Computed values

Q: What does r2SCAN on r2SCAN+rVV10 geometries give for a surface Ru atom (bonded to 9 Ru, and to Cl of the adsorbate; 1.2 Å below the adsorbate-free surface's top heavy atom; one of 2 alike) beside intact adsorbed MoO2Cl2 on Ru(0001), with a quarter layer of O in hcp hollows (2×2) (coverage 0.99 per nm²) (remark: at best metastable, as a reacted form is lower)?
A: The initial-state Bader charge of Ru (no core hole) is 0.12 e and the Q_Bader of Ru (final state, incl. core-hole charge) is -0.18 e.